DFT results

[SevenNet-l3i5 (machine-learned potential)] AuMn in Pm-3m, neutral Mn_Au, Au-rich environment, 32 atoms per supercell: defect formation energy = 0.96 eV
[DFT (PBE)] 2H-silicon carbide, neutral C_Si, C-rich environment, 48 atoms per supercell: defect formation energy = 2.94 eV
[PET-OMAD-S (machine-learned potential)] Ti5V3Si8 in Cmmm, neutral v_Si (next to 4 Si, 6 Ti and 2 V), 32-atom cell, μi = μi(pure element): defect formation energy = 1.86 eV
[DFT (r2SCAN)] BaPbZr2O6 in Pmm2, neutral V_O (2-fold site), 30-atom cell, μi = μi(pure element) (remark: doubtful: it includes the strain energy of another functional's geometry): defect formation energy = 5.49 eV
[PET-MAD-S 1.6 (machine-learned potential)] Al4Zr2C5 in R-3m, neutral V_C (next to 3 Al and 3 Zr), 33-atom cell, μi = μi(pure element): defect formation energy = 1.11 eV
[DFT (LDA)] Ge2CO2 in I-4m2, neutral Ge_C, biaxially strained by -0.5% in the (001) plane (ordered-cell indices), supercell of 25 atoms, chemical potentials of the pure elements (remark: doubtful: it includes the strain energy of another functional's geometry): defect formation energy = 2.66 eV
[PBE+D3(BJ)] laitakarite (Bi4Se3), neutral Se_Bi (next to 3 Bi and 3 Se), Se-rich environment, 28 atoms per supercell: defect formation energy = -0.96 eV
[SevenNet-0 (machine-learned potential)] marcasite iron disulfide, neutral Fe_S, in-plane strain: +2% biaxial, plane: (001), cell size: 24 atoms, μ_Fe at the Fe-rich limit: defect formation energy = 1.61 eV
[DFT (LDA)] ScInAl2O6 in R3, neutral In vacancy, 40-atom cell, from the pure elements (remark: doubtful: it includes the strain energy of another functional's geometry): defect formation energy = 8.73 eV
[PET-MAD-S 1.6 (machine-learned potential)] cubic perovskite BaMoO3 in Pm-3m, neutral V_Mo, 35-atom cell, μi = μi(pure element): defect formation energy = 0.56 eV
[DFT (PBE)] SiGe in P63/mmc, neutral Ge vacancy, 32-atom cell, Ge-rich (remark: doubtful: it includes the strain energy of another functional's geometry): defect formation energy = 2.78 eV
[DFT (PBE)] ordered InSb0.75As0.25 in P-43m, neutral V_As, 32-atom cell, μi = μi(pure element): defect formation energy = 2.36 eV
[PET-OMAD-S (machine-learned potential)] Nb3CN2 in P-6m2, neutral V_Nb (next to 3 C and 3 N), 24-atom cell, μi = μi(pure element): defect formation energy = 4.73 eV
[PBE+D3(BJ)] MgZnSiO4 in Imma, neutral Si_Zn, 28-atom cell, μi = μi(pure element) (remark: doubtful: it includes the strain energy of another functional's geometry): defect formation energy = 0.94 eV
[DFT (PBE)] MnGa4 in Im-3m, neutral V_Ga, Mn-rich environment, 30 atoms per supercell: defect formation energy = 1.03 eV
[PBE+D3] Na2PS3 in C2/m, neutral V_Na (site 2 of 2), 36-atom cell, μi = μi(pure element) (remark: doubtful: it includes the strain energy of another functional's geometry): defect formation energy = 3.29 eV
[MACE-MPA-0 (machine-learned potential)] β-silicon nitride in P6_3/m, neutral H_i, Si-rich environment, 42 atoms per supercell: defect formation energy = 0.33 eV
[DFT (PBEsol)] Nb4BCP2 in P-3m1, neutral V_C, 32-atom cell, μi = μi(pure element): defect formation energy = 2.04 eV
[PW91] GaAl6Sb7 in I-4m2, neutral Al_i, 28-atom cell, μi = μi(pure element) (remark: doubtful: it includes the strain energy of another functional's geometry): defect formation energy = 2.33 eV
[r2SCAN+D3(BJ)] silver(III) oxide (Ag2O3) in Fdd2, neutral V_Ag, Ag-rich environment, 30 atoms per supercell (remark: doubtful: it includes the strain energy of another functional's geometry): defect formation energy = 4.42 eV
[RPBE] Na6AuCuO4 in Cmmm, neutral V_Cu, 48-atom cell, μi = μi(pure element) (remark: doubtful: it includes the strain energy of another functional's geometry): defect formation energy = 2.32 eV
[r2SCAN+D3(BJ)-ATM] wurtzite AlN in P63mc, neutral N vacancy, 36-atom cell, Al-rich: defect formation energy = 3.52 eV
[DFT (PBE)] TiRuIr2O8 in Cmm2, neutral V_Ir (site 2 of 2), 24-atom cell, μi = μi(pure element): defect formation energy = 2.55 eV
[revPBE] TaSiC2 in P6_3mc, neutral Si_C (next to 3 Si and 1 Ta), 32-atom cell, μi = μi(pure element) (remark: doubtful: it includes the strain energy of another functional's geometry): defect formation energy = 2.34 eV